ScIn₃O₆ [R3] by mBJ → effective mass of electrons 0.37 m₀
Ag5Ti2F13 [C2/m] by RPBE → calculated smallest direct gap 1.876 eV